Simulation summary

6H-carborundum in P63mc, #186
functional: GFN1-xTB (tight binding)
total energy with respect to the P3m1 structure: -4.71 meV atom⁻¹